Calculated properties

[GGA-PBEsol] LiW₃₁ (Fm3̄m): density of states within about 0.4 eV of the Fermi energy = 0.441 states/eV per atom
[PBEsol+DMFT] Sr₂FeNbO₆ (010) (P2₁/c), 11.1 Å thick layer (remark: not the ground state): max. long-lived d moment (PM state) = 4.680 μB, max. d-shell μ_inst = 4.710 μB
[r²SCAN] BaAg2SnS3Se (P1): unit cell dimension a = 6.463 Å, unit cell dimension b = 6.507 Å, cell parameter along the c axis = 6.544 Å
[DFT-LDA] Hf2TiNi4Ge4 (Immm): density of states within about 0.4 eV of the Fermi energy = 0.468 states/eV per atom
[optB88-vdW] PbSnPo₂ (101̄0) (R3̄m), 8.0 Å thick layer (remark: doubtful: it includes the strain energy of another functional's geometry): surface energy γ = 0.43 J/m2
[r²SCAN] Al₃PSb₂ (P3m1), neutral V_Sb (site 2 of 4), 36-site supercell: calculated widest band gap in the vicinity of the Fermi level = 0.232 eV, calculated ε(lowest unoccupied) − ε(highest occupied) = 0.000 eV
[r²SCAN] B5P2AsBiSb (P1): directional harmonic mean hole mass ⟨1/mh*⟩⁻¹ = 0.324 m_0, Hill-averaged shear modulus GH = 120.6 GPa, Hill-averaged Young's modulus = 275.9 GPa, enthalpy of mixing ΔH_mix from the P1 end members B₅P₂AsSb₂ and B₅P₂AsBi₂ = 0.309 meV/atom, polycrystalline Poisson's ratio ν (Hill average) = 0.144, longitudinal sound velocity vl (polycrystalline) = 7.017 km/s
[EAM (force field)] MgAu₈Al₂ (001) (C2/m), 12.4 Å thick layer: surface energy γ = 1.24 J/m2
[HSE] In₂HfCl₂Br₄ (001) (C2/m), 11.9 Å thick layer: calculated band gap Eg = 3.75 eV
[GGA-PBEsol] Au₃Ag (I4/mmm), Li_Au (site 1 of 2), 1 out of 24: ΔE_sub = -1.07 eV
[r²SCAN] LaZr8 (I4/mmm): density of states within about 0.2 eV of the Fermi energy = 1.387 states/eV per atom
[r²SCAN] W₂GaSi₃ (P4mm), neutral V_W (next to 1 Ga and 9 Si), 24-site supercell: density of states within about 0.4 eV of the Fermi energy = 0.301 states/eV per atom
[r²SCAN] TiWMoAl₉ (Fmm2), Si_Al (next to 8 Al, 1 Mo, 1 Ti and 2 W), 1 out of 27: unit cell dimension a = 5.349 Å, unit cell dimension b = 8.364 Å, cell parameter along the c axis = 16.07 Å, average distance from the dopant site to its 12 nearest neighbors = 2.745 Å, relative change in volume per atom = -0.352 %
[GGA-PBEsol] B₂NP (P4̄m2), neutral B_P, 64-site supercell: calculated ε(lowest unoccupied) − ε(highest occupied) = 0.000 eV
[DFT-LDA] ZrTi₂N₃ (P3̄m1), C_N (site 4 of 4), 1 out of 24 (remark: doubtful: it includes the strain energy of another functional's geometry): ΔE_sub = 2.70 eV
[vdW-DF2] AuAg₈, (110) surface slab, ~12 Å slab cut parallel to {100} of the cubic parent structure, with Cu occupying the outermost Ag sites: electron work function = 4.74 eV
[HSE] Ni₃GeSi (112̄0) (P6̄m2), 9.5 Å thick layer: density of states within about 0.2 eV of the Fermi energy = 0.393 states/eV per atom
[DFT-LDA] VCrMnSi (F-43m), (110) surface, 8.0 Å film (remark: doubtful): density of states within about 0.2 eV of the Fermi energy = 1.038 states/eV per atom, spin polarization around the Fermi energy = -14.08 %, largest local spin magnetic moment μ_spin = 2.134 μB
[HISS] Fe₂AlB₂ (101) (P4/mbm), 8.8 Å thick layer (remark: doubtful): electron work function = 4.49 eV
[MACE-MPA-0 (machine-learned potential)] ordered Cs₀.₅Na₀.₅PbBr₃ (R3), neutral V_Pb (site 2 of 2), 40-atom supercell, referenced to the pure elements: E_form = 3.06 eV
[HSE] Nb₂Cr₃Si (P6₃/mmc), Al_Si, 1 out of 6: density of states within about 0.4 eV of the Fermi energy = 0.345 states/eV per atom
[MACE-MPA-0 (machine-learned potential)] ScRhGa₅ (P4/mmm), Au_Rh, 1 out of 4: ΔE_sub = 1.69 eV
[HSE] LaScPtNiZn₄ (Amm2): density of states within about 0.4 eV of the Fermi energy = 0.392 states/eV per atom, enthalpy of mixing ΔH_mix from the Amm2 end members La₂PtNiZn₄ and Sc₂PtNiZn₄ = 45.71 meV/atom
[HSE06+D3(BJ)] TiClI₂ (Cmcm): calculated widest band gap in the vicinity of the Fermi level = 1.693 eV, calculated ε(lowest unoccupied) − ε(highest occupied) = 1.693 eV, largest local spin magnetic moment μ_spin = 0.872 μB